Simulation summary

When gaseous CrO (name: chromium monoxide) is calculated with B2GP-PLYP-D3(BJ)//ωB97X-D3(BJ) (remark: not checked against measurements; spin-contaminated; a ground state's spin is unsure), the adiabatic electron affinity is 1.48 eV.
We ran ωB97X-D3(BJ) on gaseous RuH2(CO)4⁻ (doublet, anion of: tetracarbonyldihydridoruthenium) and found that its zero-point energy is 1.259 eV.
We ran DFT-r2SCAN on an H atom (neighbours Ga at 1.62 Å (which has 3 O), In at 2.10 Å (4 O); nearest O at 2.60 and 2.69 Å) at an O vacancy holding one H (charge 0; as H on metal; the missing O was bonded to 2 In and 1 Ga; nearest metals In at 1.9 Å, Ga at 2.0 Å, In at 2.2 Å, Zn at 3.9 Å and Zn at 3.9 Å) in reduced-density amorphous InGaZnO₄ (ρ = 5.53 g cm⁻³) (remark: not checked against measurements; a learned potential made the glass; this form is never the stable one in HSE06) and found that its isotropic ¹H hyperfine coupling is 89.4 MHz, its principal ¹H hyperfine value (smallest in size) is 84.1 MHz, its principal ¹H hyperfine value (middle in size) is 87.0 MHz and its principal ¹H hyperfine value (largest in size) is 97.0 MHz.
When dicarbonyl(cyclopentadienyl)cobalt adsorbed on amorphous Si₃N₄, surface groups: 4.3 NH₂/nm² + 4.3 NH/nm² (1.16 nm² slab cell, gas phase at 10 Pa) is calculated with transition-state theory on optB88-vdW//r2SCAN+rVV10 (remark: not checked against measurements; one patch of a glass that a learned potential made; the slab has a lower form), the log10 of the equilibrium fractional coverage by the intact molecule, ignoring reactions (250 °C) is -6.0.
We ran r2SCAN ΔSCF on r2SCAN+rVV10 geometries on an O atom (bonded to H and C; donating an H bond to O) of intact adsorbed hexafluoroacetylacetone (enol) on clean CoSi₂(111) with the surface stacking sequence Si/Co/Si (θ = 0.91 nm⁻²) (remark: its lab check passed, but had no case like this) and found that its core-level O 1s binding energy (from the Fermi level, calibrated to one measured line) is 532.11 eV.
When polar orthorhombic Hf₀.₅Zr₀.₅O₂ (Pca2₁) with N on 6.25% of anion sites, charge-compensated by vacancies on 3.12% of O sites (zero stress, one Hf₁₆Zr₁₆O₅₈N₄ special quasirandom structure (SQS)) is calculated with DFT-r2SCAN (remark: not checked against measurements), the mean optical permittivity is 5.06.
When tetragonal YC₂ (cell and coordinates from the r²SCAN meta-GGA) is calculated with LAK + Boltzmann transport with a constant relaxation time (remark: the same calculation in r2SCAN missed its lab check on Hall coefficients for a constant mean free path), the ordinary weak-field Hall coefficient at 295 K (negative if electron-like) (field along a) is -2.54 ×10⁻¹⁰ m³/C, the ordinary weak-field Hall coefficient at 295 K (negative if electron-like) (field along c) is -1.46 ×10⁻¹⁰ m³/C and the ordinary weak-field Hall coefficient at 295 K (negative if electron-like) (averaged over directions) is -2.19 ×10⁻¹⁰ m³/C.
We ran optB88-vdW//rev-vdW-DF2 on cyclo[C(CH₂CH₃)(SiH₃)CHCHCHCH] on Ni-terminated δ-Ni₂Si(100) (axes b < a < c) (remark: the same calculation in rev-vdW-DF2 missed its lab check) and found that its adsorption energy (negative if bound) is -2.87 eV and its formation energy (against CH4(g), SiH4(g) and H2(g)) is 4.31 eV.
When P_{C} in Si₂CN₄ (space group Aea2) is calculated with DD-RSH-CAM (remark: this method missed its lab check on levels), the emission width at 300 K (electron capture at charge 0) is 0.75 eV.
We ran r2SCAN+rVV10 on the reaction O-H* + SiMe3(NMe2) → O-SiMe3* + HNMe2 (first ligand exchange) on hydroxylated α-Al2O3(0001), with 15.3 bridging OH per nm² (1.37 nm² cell) (remark: this method missed its lab check on barriers; a higher saddle may lie on the way; a lower path may exist; no saddle was found; the by-product is still bonded) and found that its activation barrier (from the adsorbed state) is 2.01 eV.
We ran RPBE//rev-vdW-DF2 on an adsorbed layer of CH₃O on Si-terminated Mo₅Si₃(110) (cell cross-section 1.01 nm^2) (remark: not checked against measurements) and found that its mean formation energy per adsorbate (1.0 per nm², against CH4(g), H2O(g) and H2(g)) is 0.68 eV, its mean formation energy per adsorbate (2.0 per nm², against CH4(g), H2O(g) and H2(g)) is 0.72 eV, its mean formation energy per adsorbate (3.0 per nm², against CH4(g), H2O(g) and H2(g)) is 0.75 eV, its mean formation energy per adsorbate (6.0 per nm², against CH4(g), H2O(g) and H2(g)) is 0.83 eV, its mean formation energy per adsorbate (8.0 per nm², against CH4(g), H2O(g) and H2(g)) is 1.04 eV and its mean formation energy per adsorbate (9.0 per nm², against CH4(g), H2O(g) and H2(g)) is 1.20 eV.
When one Fe atom on unsupported 1T-PtSe₂ monolayer with one missing Pt atom (as adsorbed, bottom-side approach) is calculated with r2SCAN+rVV10 (remark: this method missed its lab check; the atom pulls one of the sheet's from its place), the height above the sheet's mid-plane is -1.21 Å.
When the aqueous conversion of [Zn(C3H3NS)(H2O)5]²⁺ (octahedral, singlet, ligand bound by 1 ring N) to [Zn(C3H3NS)(H2O)4]²⁺ (trigonal bipyramidal, singlet, ligand bound by 1 ring N) (balanced by liquid water; ligand, in any protonation state: thiazole) is calculated with PBE0-D3(BJ)/SMD//B3LYP-D4 with no outer waters (remark: not checked against measurements), the standard Gibbs energy change at 25 °C is 8.0 kJ/mol.
We ran PBEsol on rescaled r2SCAN geometries on Ti on one Ir site paired with O displaced from the center of a second, vacant Ir site in Ir (space group Fm3̄m) (108-atom host supercell) (remark: not checked against measurements; may include binding to the vacancy beside O; the interaction reaches far, so further shells and periodic images may matter; only an order of magnitude, with no vibrational entropy) and found that its log10 of the equilibrium pairing constant (the pairs' concentration over the product of the lone atoms', all per host atom, in dilute solution at 100 °C) is 11.2 and its log10 of the equilibrium pairing constant (the pairs' concentration over the product of the lone atoms', all per host atom, in dilute solution at 400 °C) is 6.4.
We ran optB88-vdW//rev-vdW-DF2 on the elementary step CH₂C(O)CHO* + * → CH₂C(O)CO* + H* on Cu(111) (remark: not checked against measurements) and found that its reaction energy (each species adsorbed separately) is 0.62 eV.
When monoclinic (P21/c) ZrO2 with Al on 6.25% of the cation sites, Ge on 3.12% of the cation sites and compensating vacancies on 1.56% of the O sites (stress-free, one quasi-random Zr29Al2GeO63 cell) is calculated with DFT-PBEsol (remark: not checked against measurements), the shortest edge of the pseudocubic cell is 5.098 Å, the middle edge of the pseudocubic cell is 5.152 Å and the longest edge of the pseudocubic cell is 5.311 Å.
When tetragonal Hf₀.₅Zr₀.₅O₂ in P42/nmc with Al at 6.25% and Ga at 6.25% of the cation sites and O vacancies at 3.12% of the O sites for charge neutrality (zero stress, one Hf₁₄Zr₁₄Al₂Ga₂O₆₂ special quasirandom structure (SQS)) is calculated with r2SCAN+rVV10 (remark: the tetragonal cell is distorted, and is tetragonal only on average), the mean Born effective charge of Al is 3.17 e, the mean Born effective charge of Hf is 5.16 e, the mean Born effective charge of Zr is 5.26 e, the mean Born effective charge of Ga is 3.12 e and the mean Born effective charge of O is -2.56 e.
We ran RPBE//rev-vdW-DF2 on the reaction H₂O* + I* → HI* + OH* on the Al/Ni-terminated NiAl(110) surface (remark: not checked against measurements) and found that its reaction energy (each species adsorbed separately) is 1.09 eV.
When an O atom (neighbours Zn at 1.87 Å (which has 4 O), In at 2.16 Å (6 O), In at 2.25 Å (5 O), In at 2.26 Å (5 O); 2.75 Å from the defect) at an O vacancy (charge +2; the missing O was bonded to 3 In and 1 Zn; nearest metals In at 2.2 Å, In at 2.2 Å, In at 2.4 Å, Zn at 2.9 Å and In at 3.6 Å) in amorphous In-Ga-Zn oxide (In:Ga:Zn = 2:1:1) is calculated with r2SCAN with a full core hole (remark: such values missed their lab check; a learned potential made the glass; includes a lasting rearrangement of the glass), the shift of the onset of the O K-edge absorption (relative to the same atom without the defect) is 0.16 eV and the shift of the centroid of the O K-edge absorption (relative to the same atom without the defect) is 0.26 eV.
When an excess Ru atom in non-crystalline ZrB₂ (optimized from starting points in the largest free-volume pockets, avg. over sites) is calculated with RPBE on r2SCAN geometries (remark: not checked against measurements; a learned potential made the glass), the solution energy (against bulk Ru) is -0.24 eV.
When the reaction RuCp2 → C10H9Ru* + H* (by C-H scission; RuCp2 = bis(cyclopentadienyl)ruthenium) on clean (110) facet of Mo (1.12 nm² slab cell, gas phase at 10 Pa) is calculated with transition-state theory on r2SCAN+rVV10 (remark: this method missed its lab check on sticking probabilities; crowded by its periodic images), the log10 of the reverse rate constant in s⁻¹ (250 °C) is 3.7 and the log10 of the reaction probability per collision (250 °C) is 0.0.
When Ta at an Ru site in a-Ru₅₀Ta₅₀ (averaged over the different sites) is calculated with PBEsol on r2SCAN geometries (remark: not checked against measurements; a learned potential made the glass; only 2 sites gave a value), the substitution energy (against bulk Ta and bulk Ru) is 0.48 eV.
When the Σ51 (551)[1-10] symmetric tilt grain boundary in rock-salt TiN is calculated with r2SCAN + Landauer transport (remark: this method missed its lab check on pure metals' clean boundaries; may not be converged), the specific resistance is 0.507 fΩ m², the mean electron reflection probability is 39.2 % and the Landauer conductance per area is 0.7721 ×10¹⁵ S/m².
We ran rev-vdW-DF2 on the reaction CHC* → C2* + H* on Si-terminated tetragonal WSi2(112) (remark: this method missed its lab check; a much lower path may exist) and found that its activation barrier from the adsorbed reactant is 1.86 eV.
We ran r2SCAN on HSE06 geometries on the Cᵢ-Ga_{Si} complex in diamond cubic Si (space group Fd3̄m) (charge 0, spin 1/2, about C2v symmetry, nucleus: Si with 1 Ga at 2.32 Å and 3 Si at 2.33 to 2.34 Å, 3.51 Å from the atom with the most spin, mean of 2 alike) and found that its net spin on the atom (in its Voronoi cell) is 0.035 electrons.
We ran DFT-PBEsol on vacancies created by randomly removing Pt atoms in PtSi (platinum silicide) (space group Pnma) (defect-to-lattice-site ratio 12.0:100, corresponding to 24% of the platinum positions) (remark: the perfect host distorts too; a cell changed shape, which a film might not allow) and found that its shortest distance from Pt to the nearest Pt is 2.74 Å, its shortest distance from Pt to the nearest Si is 2.30 Å and its shortest distance from Si to the nearest Si is 2.33 Å.
When Ge_{Si} in Mo₃Si (molybdenum silicide) (space group Pm3̄n) is calculated with DFT-r2SCAN, the relaxation volume (216-site supercell) is 1.8 Å³, the distance from the defect atom to the nearest Mo atom is 2.75 Å and the Bader charge of the Ge defect atom is -0.65 e.
We ran DFT-r2SCAN on hexagonal NiMg₂ (cell and coordinates from the r²SCAN meta-GGA) and found that its ballistic conductance per area (across the (0001) plane) is 0.578 ×10¹⁵ S/m², its ballistic conductance per area (across the (10-10) plane) is 0.461 ×10¹⁵ S/m², its ballistic conductance per area (across the (11-20) plane) is 0.465 ×10¹⁵ S/m² and its ballistic conductance per area (across the (10-11) plane) is 0.475 ×10¹⁵ S/m².
We ran B2GP-PLYP-D3(BJ)//ωB97X-D3(BJ) on the gas-phase dissociation Ir(acac)(C4H6) → Ir(acac) + 1,3-C4H6 (acac: acetylacetonato, ligand: butadiene) (remark: not checked against measurements) and found that its bond dissociation energy at 0 K is 4.41 eV.
When the reaction Al-N + H2 → Al-H + H-N of one molecule with one Al-N bond in glassy AlN (for one 1.9 Å Al–N linkage taken as typical, its attacked Al having 4 bonds to N and its outgoing N bridging 4 Al at 112°, 116° and 121° to the linkage) is calculated with rev-vdW-DF2 on r2SCAN+rVV10 geometries (remark: not checked against measurements; a learned potential made the glass; the search is unsure in glasses with a metal), the energy of the molecule beside the bond before it reacts (relative to the free gas and the empty glass) is 1.20 eV.
When shear displacement of 1/2[11̄1] across the (110) slip plane in RhAl intermetallic (space group Pm3̄m) (3% compressive strain normal to the plane, including the work done against the constant normal stress) is calculated with DFT-r2SCAN, the slip vector length is 2.580 Å.
When an In atom (neighbours O at 2.07, 2.10, 2.15, 2.16 and 2.17 Å; nearest metal Zn at 2.97 Å; 5.2 Å from the defect) at an O vacancy (charge +1; the missing O was bonded to 2 In and 2 Zn; nearest metals Zn at 2.0 Å, Zn at 2.0 Å, In at 2.5 Å, In at 2.7 Å and Zn at 2.8 Å) in amorphous InGaZnO_x (In/Ga/Zn molar ratio 5/1/3) is calculated with LAK on r2SCAN geometries (remark: not checked against measurements; a learned potential made the glass; it may ionize in a larger cell; the isotropic part lacks core polarization; this form is never the stable one in HSE06), the isotropic ¹¹⁵In hyperfine coupling is 85.0 MHz, the principal ¹¹⁵In hyperfine value (smallest in size) is 82.0 MHz, the principal ¹¹⁵In hyperfine value (middle in size) is 83.0 MHz and the principal ¹¹⁵In hyperfine value (largest in size) is 89.0 MHz.